First-principles data

According to r2SCAN with HSE06 band edges, GaN(000-1) covered by ZrOs (remark: this method failed its lab check) has a Schottky barrier to the conduction band of 1.03 eV and a Schottky barrier to the valence band of 2.12 eV.
At the r²SCAN level, amorphous Zr0.7Al0.3O1.13N0.48 on 4H-SiC (remark: a learned potential made the glass) shows a dielectric layer mass density of 4.725 g/cm^3 and an optical dielectric constant of the insulator of 4.906.
At the r2SCAN+rVV10 level, the CuAl2-type Ni₂B(101)/Rh(001) interface shows an interfacial work of separation of 4.63 J/m², a work of adhesion Wad (at most 2γ_metal) of 4.63 J/m², an equilibrium wetting angle θeq of 60 deg and an interface spacing of 1.61 Å.
According to r2SCAN+rVV10, a Pd(111)/Cu₃Au(111) junction has an interfacial work of separation of 3.75 J/m², a minimum distance across the interface d_min of 2.62 Å and a Φ(Pd) − Φ(Cu₃Au) of 0.41 eV.
At the r2SCAN+rVV10 with HSE06 band edges level, an Ag(111) contact to single-layer WSSe (S side down) (remark: this method failed a lab check: a barrier's change between two contacts, against spectra) shows a Schottky barrier to the conduction band of 0.336 eV and a Schottky barrier to the valence band of 1.594 eV.
At the r2SCAN+rVV10 level, a Ti₃Ge(100)/Nb₃Se₄(10-10) junction shows an interfacial work of separation of 2.35 J/m², a minimum distance across the interface d_min of 2.41 Å and a Φ(Ti₃Ge) − Φ(Nb₃Se₄) of 0.28 eV.
At the a dielectric-dependent hybrid + SOC level, SrSnO₃/SrZrO₃, strained to Sr₀.₅Ca₀.₅HfO₃ (001) shows a ΔEv (SrSnO₃ relative to SrZrO₃) of -0.137 eV, a calculated band gap Eg of SrSnO₃ of 4.326 eV and a calculated band gap Eg of SrZrO₃ of 5.876 eV.
According to r2SCAN+rVV10, C2/m Ga2O3(100) on Ibam SiS2(100) has an interfacial work of separation of 0.20 J/m², a minimum distance across the interface d_min of 2.86 Å and an interfacial dipole of 0.46 eV.
According to r²SCAN, K in an hcp Co matrix (T = 800 K) has a grain-boundary segregation free energy ΔG_seg of -1.589 eV, an E_seg at the most stable site of -1.469 eV and a volume misfit of the solute atom of 14.211 Å³.
According to r2SCAN+rVV10, a Pb(111) contact to single-layer PtS₂ has an unrelaxed W_sep of 0.560 J/m², an interface distance d of 2.819 Å, a work function Φ of the contact of 3.930 eV and a vacuum level change (sheet-covered minus bare surface) of 1.116 eV.
At the r²SCAN level, GaN(000-1) covered by VP shows an interfacial energy of 1.55 J/m².
At the r2SCAN with HSE06 band edges level, Cd₂SeTe(001) covered by Ta₂Co (remark: this method failed its lab check) shows a Schottky barrier to the conduction band of 0.19 eV and a Schottky barrier to the valence band of 0.91 eV.
At the r2SCAN+rVV10 with HSE06 band edges level, MgS(100) with a Pd₄Se(001) overlayer (remark: this method failed a lab check: a barrier's change between two metals on one substrate) shows a Schottky barrier to the conduction band of 2.00 eV and a Schottky barrier to the valence band of 1.84 eV.
According to r²SCAN, interstitial F at the Si₀.₅Ge₀.₅/Si(111) interface (0.65·10¹⁴ at./cm²) (remark: the alloy is an ordered stand-in) has a solute segregation energy ΔE_seg referenced to a bulk-like site in Si of -0.04 eV and an impurity segregation energy (interface minus bulk Si₀.₅Ge₀.₅) of 0.11 eV.
According to r²SCAN, Si(110) covered by ZrIr₂ has an interfacial energy of -0.05 J/m².
At the r2SCAN with HSE06 band edges level, NiSi2 on CdZnTe2(110) (remark: this method failed a lab check: a barrier's change between two contacts on one III–V crystal; this method failed a lab check: a barrier's change between two nitrides or other such compounds on Si or Ge) shows a Schottky barrier to the conduction band of 0.75 eV and a Schottky barrier to the valence band of 0.73 eV.
According to r2SCAN+rVV10 with dielectric-dependent hybrid r2SCAN band edges, Fd-3m Ge(110) on P-4m2 Ga2AsP(100) [zincblende (110)] (remark: not checked against measurements) has a ΔEv (Ge relative to Ga₂AsP) of 0.85 eV and a ΔEc (Ge relative to Ga₂AsP) of -0.38 eV.
At the r²SCAN level, Al₂O₃ with a Cd₃Ir metal gate (remark: a learned potential made the glass; this method failed a lab check: effective work function on HfO₂) shows a Φm,eff of 3.857 eV.
At the r2SCAN with HSE06 band edges level, SiGe(100) covered by CoSi₂ shows a Schottky barrier to the conduction band of 0.72 eV and a Schottky barrier to the valence band of 0.32 eV.
According to r2SCAN+rVV10, a Pt₃Te₄(0001)/YVO₄(100) junction has a minimum distance across the interface d_min of 3.07 Å and an interfacial dipole of -0.01 eV.
According to r2SCAN+rVV10, an YZn(110)/BaCu₂S₂(001) junction has a minimum distance across the interface d_min of 2.37 Å and an interfacial dipole of -0.76 eV.
At the r2SCAN+rVV10 with HSE06 band edges level, triclinic HfZrO₄(110) [baddeleyite (110)] on top of Mg₂V₂O₇(001) shows a ΔEv (HfZrO₄ relative to Mg₂V₂O₇) of 1.38 eV and a ΔEc (HfZrO₄ relative to Mg₂V₂O₇) of 2.53 eV.
At the r2SCAN+rVV10 with HSE06 band edges level, P-1 HfZrO4(101) [baddeleyite (-101)] on Pmc21 AlInN2(110) [wurtzite (10-10)] shows a ΔEv (HfZrO₄ relative to AlInN₂) of -1.29 eV and a ΔEc (HfZrO₄ relative to AlInN₂) of 1.56 eV.
According to r2SCAN+rVV10, AgGaS₂(110) on top of ZnSiAs₂(110), coincidence cell 2 (remark: this method missed its lab check) has a ΔEv (AgGaS₂ relative to ZnSiAs₂) of -0.65 eV and a ΔEc (AgGaS₂ relative to ZnSiAs₂) of -0.40 eV.